{"compound": "low-cristobalite SiO₂ (101) facet terminated by single silanols at 4.9/nm²", "system": "C atom (in a molecule with no bond to the surface; bonded to 2 H, N and C; one of 4 alike) of intact adsorbed Zr(NEtMe)4, θ = 0.61 nm⁻²", "method": "r2SCAN on r2SCAN+rVV10 geometries", "remark": "at best metastable, as a reacted form is lower", "atoms-in-molecules (AIM) charge on C in the ground state [e]": 0.41, "C Bader charge (core-hole state, incl. hole charge) [e]": -0.73, "increase in the adsorbate's Bader electron population with the core hole (an overestimate of the charge transfer)": 0.05, "peak-to-peak variation of the initial-state carbon 1s shift among like atoms [eV]": 0.52}
{"compound": "bare, unpassivated (110) GaAs", "system": "C atom (bonded to 3 H and N; one of 8 alike) of intact adsorbed Ti(NMe2)4, θ = 0.74 nm⁻²", "method": "r2SCAN on r2SCAN+rVV10 geometries", "atoms-in-molecules (AIM) charge on C in the ground state [e]": 0.31, "C Bader charge (core-hole state, incl. hole charge) [e]": -0.76, "increase in the adsorbate's Bader electron population with the core hole (an overestimate of the charge transfer)": 0.28, "peak-to-peak variation of the initial-state carbon 1s shift among like atoms [eV]": 0.37}
{"compound": "hydroxylated α-Al₂O₃(0001) surface with 15.3 bridging OH groups per nm²", "system": "C atom (in a molecule with no bond to the surface; bonded to N and 3 C; one of 2 alike) of intact adsorbed W(NtBu)2(NMe2)2, θ = 0.73 nm⁻²", "method": "r2SCAN on r2SCAN+rVV10 geometries", "atoms-in-molecules (AIM) charge on C in the ground state [e]": 0.48, "C Bader charge (core-hole state, incl. hole charge) [e]": -0.66, "increase in the adsorbate's Bader electron population with the core hole (an overestimate of the charge transfer)": 0.06}
{"compound": "hydroxylated (001) surface of monoclinic HfO₂ with 7.6 bridging OH groups per nm²", "system": "C atom (in C5HF6O2; bonded to O and 2 C; one of 2 alike) of reacted hexafluoroacetylacetone (enol) (split into C5HF6O2 (on Hf) and H (on O)), θ = 0.95 nm⁻²", "method": "r2SCAN on r2SCAN+rVV10 geometries", "remark": "other products may be lower", "atoms-in-molecules (AIM) charge on C in the ground state [e]": 0.95, "peak-to-peak variation of the initial-state carbon 1s shift among like atoms [eV]": 0.12}
{"compound": "Mo(110), with half a layer of O in threefold hollows (2×1)", "system": "C atom (in C8H21N2Si; bonded to 3 H and C; one of 6 alike) of reacted SiH2(NHtBu)2 (split into C8H21N2Si (on O) and H (on Mo)), coverage 0.55 per nm²", "method": "r2SCAN on r2SCAN+rVV10 geometries", "remark": "other products may be lower", "atoms-in-molecules (AIM) charge on C in the ground state [e]": 0.00, "C Bader charge (core-hole state, incl. hole charge) [e]": -1.13, "increase in the adsorbate's Bader electron population with the core hole (an overestimate of the charge transfer)": 0.23, "peak-to-peak variation of the initial-state carbon 1s shift among like atoms [eV]": 0.33}
{"compound": "clean monoclinic ZrO₂(-111) slab", "system": "C atom (bonded to H and 2 C; one of 4 alike) of intact adsorbed MgCp2, θ = 0.75 nm⁻²", "method": "r2SCAN on r2SCAN+rVV10 geometries", "remark": "partly dissociated, with a bond stretched by over 18%", "atoms-in-molecules (AIM) charge on C in the ground state [e]": -0.16, "C Bader charge (core-hole state, incl. hole charge) [e]": -1.24, "increase in the adsorbate's Bader electron population with the core hole (an overestimate of the charge transfer)": 0.18, "peak-to-peak variation of the initial-state carbon 1s shift among like atoms [eV]": 0.09}
{"compound": "bare, unpassivated (110) InP", "system": "C atom (in C2H6N; bonded to 3 H and N; one of 2 alike) of reacted Sn(NMe2)4 (split into C6H18N3Sn (on In) and C2H6N (on P)), θ = 0.68 nm⁻²", "method": "r2SCAN on r2SCAN+rVV10 geometries", "remark": "other products may be lower", "atoms-in-molecules (AIM) charge on C in the ground state [e]": 0.39, "C Bader charge (core-hole state, incl. hole charge) [e]": -0.78, "increase in the adsorbate's Bader electron population with the core hole (an overestimate of the charge transfer)": 0.20}
{"compound": "hydroxylated hexagonal (wurtzite) ZnO(10-10) with terminal OH at 3.0, bridging OH at 3.0 and H₂O at 3.0 per nm²", "system": "C atom (in C2H5S; bonded to 3 H and C) of reacted EtSH (split into C2H5S (on Zn) and H2O (with OH from the slab, with no bond to the surface)), θ = 0.75 nm⁻²", "method": "r2SCAN on r2SCAN+rVV10 geometries", "remark": "other products may be lower", "atoms-in-molecules (AIM) charge on C in the ground state [e]": 0.06, "C Bader charge (core-hole state, incl. hole charge) [e]": -1.09, "increase in the adsorbate's Bader electron population with the core hole (an overestimate of the charge transfer)": 0.14}
{"compound": "Si₀.₅Ge₀.₅(100)-(2×1) slab whose dimer atoms each carry one H", "system": "C atom (in CH3O; bonded to 3 H and O) of reacted HCHO (turned into CH3O (with H from the slab, on Si)), θ = 0.82 nm⁻²", "method": "r2SCAN on r2SCAN+rVV10 geometries", "remark": "one random arrangement of the alloy; other products may be lower", "atoms-in-molecules (AIM) charge on C in the ground state [e]": 0.51, "C Bader charge (core-hole state, incl. hole charge) [e]": -0.60, "increase in the adsorbate's Bader electron population with the core hole (an overestimate of the charge transfer)": 0.18}
{"compound": "bare (111)-oriented copper surface", "system": "C atom (bonded to 3 H and N; one of 4 alike) of intact adsorbed Zr(NEtMe)4, θ = 0.67 nm⁻²", "method": "r2SCAN on r2SCAN+rVV10 geometries", "atoms-in-molecules (AIM) charge on C in the ground state [e]": 0.34, "C Bader charge (core-hole state, incl. hole charge) [e]": -0.81, "increase in the adsorbate's Bader electron population with the core hole (an overestimate of the charge transfer)": 0.45, "peak-to-peak variation of the initial-state carbon 1s shift among like atoms [eV]": 0.24}
{"compound": "4H-SiC", "system": "defect pair of Sc at the Si position and Cl at the C position, 4H, q = +2, sites: C (4 Si at 1.89 Å) and Si (4 C at 1.88–1.89 Å)", "method": "r2SCAN meta-GGA", "average partial charge from Bader analysis of 3 carbon atoms 2.4 Å away from the defect center [e]": -2.60, "average partial charge from Bader analysis of 3 silicon atoms 3.0 Å away from the defect center [e]": 2.70, "average partial charge from Bader analysis of 4 carbon atoms 3.4 Å away from the defect center [e]": -2.73, "Bader effective charge of an individual C atom at a distance of 3.6 Å from the defect center [e]": -2.63, "average partial charge from Bader analysis of 3 silicon atoms 3.6 Å away from the defect center [e]": 2.70, "average partial charge from Bader analysis of 3 carbon atoms 4.3 Å away from the defect center [e]": -2.72}
{"compound": "bare (111)-oriented iridium surface", "system": "C atom (bonded to H, 2 C and Ru; C-C 1.50 Å, C-Ru 2.16 Å) of intact adsorbed RuCp2, θ = 0.98 nm⁻²", "method": "r2SCAN on r2SCAN+rVV10 geometries", "remark": "partly dissociated, with a bond stretched by over 18%; at best metastable, as a reacted form is lower", "atoms-in-molecules (AIM) charge on C in the ground state [e]": -0.11, "C Bader charge (core-hole state, incl. hole charge) [e]": -1.03, "increase in the adsorbate's Bader electron population with the core hole (an overestimate of the charge transfer)": 0.90}